Computed values

When Cl on O's site in amorphous In-Ga-Zn oxide (In:Ga:Zn = 2:1:1) is calculated with HSE06 (remark: a learned potential made the glass; not checked against measurements; the sites that gave a value needn't be typical), the standard deviation over sites of the Fermi level, counted upwards from the conduction band minimum, at which the ion takes two electrons and parts into a neutral O vacancy and a distant ion (charge +1) is 0.27 eV.